Computed values

At the r2SCAN+U shifted to the HSE06 gap level, MnFe₂Ti₃(PO₄)₆ (space group P1) shows a theoretical excess of the optical onset over the energy gap of 0.31 eV, a direct-transition absorption onset at α = 10 × 10⁴ cm⁻¹ of 4.41 eV, a direct optical absorption coefficient α at λ = 589 nm of 0.00 per μm and a photovoltaic efficiency limit of a 0.5 μm film from direct optical transitions of 9.6 %.
At the r2SCAN shifted to the HSE06 gap level, Ca₂PdO₃ (space group Immm) shows a theoretical excess of the optical onset over the energy gap of 1.42 eV, a direct-transition absorption onset at α = 10 × 10⁴ cm⁻¹ of 3.47 eV, a direct optical absorption coefficient α at λ = 589 nm of 0.00 per μm and a photovoltaic efficiency limit of a 0.5 μm film from direct optical transitions of 1.9 %.
At the r2SCAN+rVV10 shifted to the HSE06 gap level, RbNa₂TlBr₆ (space group R3) shows a theoretical excess of the optical onset over the energy gap of 0.03 eV, a direct-transition absorption onset at α = 10 × 10⁴ cm⁻¹ of 2.89 eV, a direct optical absorption coefficient α at λ = 589 nm of 0.00 per μm and a photovoltaic efficiency limit of a 0.5 μm film from direct optical transitions of 8.4 %.
At the r2SCAN+U+rVV10 shifted to the HSE06 gap level, MnBrCl₂ (space group C2/m) shows a theoretical excess of the optical onset over the energy gap of 0.12 eV, a direct-transition absorption onset at α = 10 × 10⁴ cm⁻¹ of 2.09 eV, a direct optical absorption coefficient α at λ = 589 nm of 10 per μm and a photovoltaic efficiency limit of a 0.5 μm film from direct optical transitions of 20.9 %.
At the r2SCAN+rVV10 shifted to the HSE06 gap level, Fr₂TiS₃ (space group Cmcm) shows a theoretical excess of the optical onset over the energy gap of 0.00 eV, a direct-transition absorption onset at α = 10 × 10⁴ cm⁻¹ of 2.35 eV, a direct optical absorption coefficient α at λ = 589 nm of 0.00 per μm and a photovoltaic efficiency limit of a 0.5 μm film from direct optical transitions of 16.6 %.
According to r2SCAN+rVV10 shifted to the HSE06 gap, RbHg₂InTe₄ (space group I222) has a theoretical excess of the optical onset over the energy gap of 0.22 eV, a direct-transition absorption onset at α = 10 × 10⁴ cm⁻¹ of 2.57 eV, a direct optical absorption coefficient α at λ = 589 nm of 0.69 per μm and a photovoltaic efficiency limit of a 0.5 μm film from direct optical transitions of 17.3 %.
According to r2SCAN+rVV10 shifted to the HSE06 gap, C18H10Cl2N2O4 (space group P21/c) has a theoretical excess of the optical onset over the energy gap of 0.18 eV, a direct-transition absorption onset at α = 10 × 10⁴ cm⁻¹ of 2.57 eV, a direct optical absorption coefficient α at λ = 589 nm of 1.5 per μm and a photovoltaic efficiency limit of a 0.5 μm film from direct optical transitions of 19.5 %.
According to r2SCAN+rVV10 shifted to the HSE06 gap, GdInPo₂ (space group R3̄m) has a theoretical excess of the optical onset over the energy gap of 0.86 eV, a direct-transition absorption onset at α = 10 × 10⁴ cm⁻¹ of 1.89 eV, a direct optical absorption coefficient α at λ = 589 nm of 17 per μm and a photovoltaic efficiency limit of a 0.5 μm film from direct optical transitions of 0.3 %.
At the r2SCAN+rVV10 shifted to the HSE06 gap level, K₂TiI₂Br₄ (space group C2/m) shows a theoretical excess of the optical onset over the energy gap of 0.03 eV, a direct-transition absorption onset at α = 10 × 10⁴ cm⁻¹ of 2.42 eV, a direct optical absorption coefficient α at λ = 589 nm of 0.00 per μm and a photovoltaic efficiency limit of a 0.5 μm film from direct optical transitions of 16.2 %.
According to r2SCAN+rVV10 shifted to the HSE06 gap, LaGaPo2 (space group R-3m) has a theoretical excess of the optical onset over the energy gap of 0.97 eV, a direct-transition absorption onset at α = 10 × 10⁴ cm⁻¹ of 2.16 eV, a direct optical absorption coefficient α at λ = 589 nm of 8.9 per μm and a photovoltaic efficiency limit of a 0.5 μm film from direct optical transitions of 9.1 %.
At the r2SCAN+rVV10 shifted to the HSE06 gap level, BaSeS2 (space group C2/c) shows a theoretical excess of the optical onset over the energy gap of 0.40 eV, a direct-transition absorption onset at α = 10 × 10⁴ cm⁻¹ of 3.18 eV, a direct optical absorption coefficient α at λ = 589 nm of 1.1 per μm and a photovoltaic efficiency limit of a 0.5 μm film from direct optical transitions of 15.7 %.
According to r2SCAN+rVV10 shifted to the HSE06 gap, K₄Y₃ScSe₈ (space group R3̄m) has a theoretical excess of the optical onset over the energy gap of 0.53 eV, a direct-transition absorption onset at α = 10 × 10⁴ cm⁻¹ of 3.51 eV, a direct optical absorption coefficient α at λ = 589 nm of 0.00 per μm and a photovoltaic efficiency limit of a 0.5 μm film from direct optical transitions of 4.0 %.